DFT results

With DFT (PBEsol), we obtain for B1 calcium selenide (applied [001]–[110] shear of +2.25%) an energy relative to the unstrained cell of 1.083 meV/atom and a shear stress of 0.610 GPa.

Calculations on SnPtS4 (space group C2/m) (+1.5% biaxial strain in the (001) plane) with PBE+D3(BJ) yield an energy relative to the unstrained cell of 3.001 meV/atom and a mean in-plane stress, positive in tension of 1.596 GPa.

Calculations on monoclinic GaScY$_6$N$_8$ (space group P2/m) (+1.2% equibiaxial strain in (001)) with DFT (PBEsol) yield an energy relative to the unstrained cell of 4.452 meV/atom and a mean in-plane stress, positive in tension of 4.442 GPa.

Calculations on rhombohedral NiO (nickel monoxide) (space group R$\bar{3}$m) (+2.4% [0001] uniaxial strain, lateral dimensions fixed) with rigid-ion Morse (force field) yield an energy relative to the unstrained cell of 5.629 meV/atom and a uniaxial stress, positive in tension of 8.077 GPa.

With PET-OMat-S (machine-learned potential), we obtain for tetragonal ScNaK$_2$F$_6$ (space group P4/mmm) (-0.8% equibiaxial strain in (110)) an energy relative to the unstrained cell of 0.621 meV/atom and a mean in-plane stress, positive in tension of -0.793 GPa.

With PET-OMat-S+D3(BJ) (machine-learned potential), we obtain for tetragonal Ga$_3$AsSb$_2$ (space group I$\bar{4}$m2) (-3% equibiaxial strain in (001)) an energy relative to the unstrained cell of 13.76 meV/atom and a mean in-plane stress, positive in tension of -2.814 GPa.

Calculations on InBSb2 (space group P3m1) (+1.6% biaxial strain in the (11-20) plane) with MACE-MPA-0 (machine-learned potential) yield an energy relative to the unstrained cell of 3.413 meV/atom and a mean in-plane stress, positive in tension of 1.259 GPa.

With PET-OMat-S (machine-learned potential), we obtain for CuVSSe (space group Pmm2) (-0.5% biaxial strain in the (001) plane) an energy relative to the unstrained cell of 0.174 meV/atom and a mean in-plane stress, positive in tension of -0.268 GPa.

Calculations on rhombohedral NbTaK$_2$O$_6$ (space group R3m) (-1.5% equibiaxial strain in (0001)) with rev-vdW-DF2 yield an energy relative to the unstrained cell of 6.322 meV/atom and a mean in-plane stress, positive in tension of -5.024 GPa.

With rigid-ion Morse (force field), we obtain for orthorhombic ordered Ge$_{0.25}$Si$_{0.75}$O$_2$ (space group Immm) (+3% equibiaxial strain in (010)) an energy relative to the unstrained cell of 26.87 meV/atom and a mean in-plane stress, positive in tension of 15.86 GPa.

Calculations on a sheet of SnGeBi4Te8 (+2.4% biaxial strain in its plane) with SevenNet-l3i5 (machine-learned potential) yield an energy relative to the unstrained cell of 5.958 meV/atom and a mean in-plane stress, positive in tension of 1.586 N/m.

Calculations on orthorhombic Ni$_2$Pd$_3$PtFe$_2$ (space group Amm2) (+1.2% axial strain in the [010] direction) with PET-OMat-S (machine-learned potential) yield an energy relative to the unstrained cell of 0.827 meV/atom and a uniaxial stress, positive in tension of 1.607 GPa.

With MACE-MPA-0 (machine-learned potential), we obtain for InGaP2 (space group P3m1) (-2.25% biaxial strain in the (10-10) plane) an energy relative to the unstrained cell of 10.09 meV/atom and a mean in-plane stress, positive in tension of -3.061 GPa.

Calculations on orthorhombic ordered Hf$_{0.75}$Zr$_{0.25}$O$_2$ (space group Amm2) (-1.6% axial strain in the [010] direction) with DFT (LDA) (remark: doubtful: it includes the strain energy of another functional's geometry) yield an energy relative to the unstrained cell of 0.968 meV/atom.

With PET-MAD-S 1.6 (machine-learned potential), we obtain for rhombohedral BiTlSeTe (space group R3m) (-3% equibiaxial strain in (0001)) an energy relative to the unstrained cell of 8.548 meV/atom and a mean in-plane stress, positive in tension of -1.415 GPa.

With rev-vdW-DF2, we obtain for h-BN (space group P63/mmc) (+3% biaxial strain in the (0001) plane) an energy relative to the unstrained cell of 49.75 meV/atom and a mean in-plane stress, positive in tension of 27.66 GPa.

With SevenNet-0 (machine-learned potential), we obtain for orthorhombic Cu$_2$Mn (space group Pnma) (+4.5% axial strain in the [100] direction) (remark: doubtful: it relaxed to a cell whose proportions differ from the given one's by over 8%) an energy relative to the unstrained cell of 5.569 meV/atom and a uniaxial stress, positive in tension of 2.729 GPa.

Calculations on In2GaAsSb2 (space group Pmn21) (+1.2% uniaxial strain along [100]) with DFT (LDA) yield an energy relative to the unstrained cell of 0.976 meV/atom and a uniaxial stress, positive in tension of 0.868 GPa.

Calculations on Si2GeSn (space group P-4m2) (+2.4% biaxial strain in the (001) plane) with DFT (LDA) yield an energy relative to the unstrained cell of 9.723 meV/atom and a mean in-plane stress, positive in tension of 2.700 GPa.

With GFN1-xTB (tight binding), we obtain for rhombohedral ordered Ge$_{0.25}$Si$_{0.75}$ (space group R3m) (-1.5% equibiaxial strain in (0001)) an energy relative to the unstrained cell of 5.686 meV/atom and a mean in-plane stress, positive in tension of -2.741 GPa.

With DFT (PBEsol), we obtain for orthorhombic ordered Mg$_{0.75}$Zn$_{0.25}$O (space group Cmmm) (-3% biaxial strain parallel to (001), zero out-of-plane strain) an energy relative to the unstrained cell of 24.32 meV/atom and a mean in-plane stress, positive in tension of -14.33 GPa.

Calculations on trigonal ordered Mg$_{0.5}$Zn$_{0.5}$O (space group P3m1) (+2% equibiaxial strain in (11$\bar{2}$0)) with DFT (LDA) yield an energy relative to the unstrained cell of 4.644 meV/atom and a mean in-plane stress, positive in tension of 3.357 GPa.

Calculations on rutile germanium oxide (space group P4$_2$/mnm) (+1.5% equibiaxial strain in (001)) with rigid-ion Morse (force field) yield an energy relative to the unstrained cell of 6.229 meV/atom and a mean in-plane stress, positive in tension of 6.813 GPa.

Calculations on Ge11Si (space group Cm) (+1% biaxial strain in the (010) plane) with DFT (PBEsol) yield an energy relative to the unstrained cell of 2.116 meV/atom and a mean in-plane stress, positive in tension of 1.464 GPa.

Calculations on orthorhombic GeSi$_2$O$_6$ (space group C222) (-1% equibiaxial strain in (001)) with rigid-ion Morse (force field) yield an energy relative to the unstrained cell of 1.224 meV/atom and a mean in-plane stress, positive in tension of -1.324 GPa.

With DFT (PBE), we obtain for trigonal ordered Sn$_{0.25}$Si$_{0.25}$Ge$_{0.5}$ (space group P3m1) (+1.6% equibiaxial strain in (0001)) an energy relative to the unstrained cell of 4.876 meV/atom and a mean in-plane stress, positive in tension of 1.915 GPa.

Calculations on trigonal ordered In$_{0.75}$Ga$_{0.25}$Se (space group P3m1) (+1% axial strain in the [11$\bar{2}$0] direction) with PBE+D3(BJ) yield an energy relative to the unstrained cell of 0.488 meV/atom and a uniaxial stress, positive in tension of 0.579 GPa.

With GFN1-xTB (tight binding), we obtain for orthorhombic ordered Ge$_{0.5}$Si$_{2.5}$C (space group Pmm2) (+1% biaxial strain parallel to (001), zero out-of-plane strain) an energy relative to the unstrained cell of 2.976 meV/atom and a mean in-plane stress, positive in tension of 2.904 GPa.

With rev-vdW-DF2, we obtain for orthorhombic MoO$_3$ (molybdic oxide) (space group Cmcm) (+3% equibiaxial strain in (010)) an energy relative to the unstrained cell of 27.62 meV/atom and a mean in-plane stress, positive in tension of 11.64 GPa.

Calculations on orthorhombic Zr$_2$SrBaO$_6$ (space group Amm2) (-0.5% axial strain in the [001] direction) with SevenNet-l3i5 (machine-learned potential) yield an energy relative to the unstrained cell of 0.212 meV/atom and a uniaxial stress, positive in tension of -0.893 GPa.

Calculations on trigonal CoIrRu (space group P3m1) (-0.75% equibiaxial strain in (0001)) with SevenNet-l3i5 (machine-learned potential) yield an energy relative to the unstrained cell of 3.439 meV/atom and a mean in-plane stress, positive in tension of -5.670 GPa.

With SevenNet-l3i5+D3(BJ) (machine-learned potential), we obtain for rhombohedral ordered Mg$_{0.6}$Zn$_{0.4}$O (space group R$\bar{3}$m) (applied [1$\bar{1}$00]–[11$\bar{2}$0] shear of +1.12%) an energy relative to the unstrained cell of 0.349 meV/atom and a shear stress of 1.044 GPa.